Simulation summary

Compound	Symmetry	Case	Method	Remark	Result	experiment
MoNi4P	Pmma, #51	-	DFT-r2SCAN	-	ρ_calc 8.82 g/cm^3; formation energy ΔEcp relative to the most competing phases 77 meV per atom; E_coh 4.84 eV per atom; DOS(EF) 0.97 per eV per atom	-
W4Fe4Si3As	P-43m	temperature: 300	Boltzmann equation in r2SCAN	without scattering by electrons; metallic, and in good metals electrons carry most of the heat; the lattice part leaves out scattering by electrons, so may be too high	r2SCAN BTE lattice thermal conductivity at 300 K, averaged over x, y and z 29.05 W/(m·K); lattice thermal conductivity along the least conductive direction at 300 K (BTE, r2SCAN) 29.05 W/(m·K); κL,max/κL,min at 300 K (r2SCAN, BTE) 1.00	-
MgZrTe3	Pnma	-	r2SCAN+rVV10	-	total magnetic moment per atom 0.00 μB/atom	-
Pr2Cd3Sb4	Cmcm, #63	-	r2SCAN+rVV10	-	average volume per atom 26.6 Å^3/atom	-
CsIO3	R3m, #160	-	r2SCANh	-	ΔHf -0.99 eV per atom	CsIO3 (phase not stated): formation enthalpy -526.3 kJ/mol (298 K)
Y2Cr3Sn5	Imma	-	DFT-r2SCAN	-	ρ_calc 6.82 g/cm^3; formation energy ΔEcp relative to the most competing phases 37 meV per atom; E_coh 3.85 eV per atom; DOS(EF) 0.28 per eV per atom	-
Lu4Zr2MnCo9Si2	P-3m1	-	DFT-r2SCAN	-	highest magnetic moment on any atom 2.66 Bohr magnetons; magnetisation μ0M 0.42 T; magnitude of the spin polarisation P at the Fermi energy 6 %; energy by which FM order is favored over the best competing order 6 meV per magnetic atom	-
Cu2Mg2O3	P222, #16	-	DFT-r2SCAN	-	total magnetic moment per atom 0.00 μB/atom	-
Ba2PdHfO6	Fm-3m, #225	-	G0W0 from r2SCAN, before the exciton	-	theoretical G0W0 band gap without excitonic effects 2.97 eV	-
NiTh5N4	Cmcm	-	DFT-r2SCAN	-	ρ_calc 11.76 g/cm^3; formation energy ΔEcp relative to the most competing phases 26 meV per atom; E_coh 6.79 eV per atom; DOS(EF) 0.60 per eV per atom	-
ZnNiRuO4	P4122	-	r2SCAN+U	-	total magnetic moment per atom 0.00 μB/atom	-
Ni2InGaO5	P1, #1	-	r2SCAN+U	the magnetic order is undecided	total magnetic moment per atom 0.00 μB/atom	-
Pr4Mn8GeSi3C4	Pmm2	-	DFT-r2SCAN	-	elastic shear modulus 72 GPa; Young's modulus 173 GPa	-
TiNb2O4	C2/m, #12	-	r2SCAN+U	the magnetic order is undecided	total magnetic moment per atom 0.13 μB/atom	-
YMgCu4	Cmmm, #65	(221) surface plane	DFT-r2SCAN	-	surface energy per unit area 1.32 J m⁻²	-
Sr2Ca2Cu2Fe2O9	P4/mmm, #123	-	r2SCAN+U	-	ρ_calc 5.05 g/cm^3; formation energy ΔEcp relative to the most competing phases 18 meV per atom	-
NiV2O4	Imma	-	r2SCAN+U	-	total magnetic moment per atom 0.29 μB/atom	-
Zr2Cr3Ni	Cmcm, #63	-	DFT-r2SCAN	-	highest magnetic moment on any atom 2.61 Bohr magnetons; magnetisation μ0M 0.28 T; magnitude of the spin polarisation P at the Fermi energy 16 %; energy by which FM order is favored over the best competing order -192 meV per magnetic atom	-
CdBr2Cl3	P1	-	r2SCAN+rVV10	-	ΔHf -0.72 eV per atom	-
NbTc2	I4/mmm, #139	(110) surface plane	DFT-r2SCAN	-	surface energy per unit area 2.59 J m⁻²	-
SrNiO(BO3)	Pnma, #62	-	r2SCAN+U	-	elastic shear modulus 53 GPa; Young's modulus 138 GPa	-
V3Ni6ZnGa2	P-3m1	-	DFT-r2SCAN	-	ρ_calc 8.32 g/cm^3; formation energy ΔEcp relative to the most competing phases 29 meV per atom; E_coh 4.35 eV per atom; DOS(EF) 0.67 per eV per atom	-
Mn3CoAlGe	P4mm, #99	-	DFT-r2SCAN	-	total magnetic moment per atom 2.06 μB/atom	-
WReC2	P-6m2, #187	-	DFT-r2SCAN	-	average volume per atom 10.2 Å^3/atom	-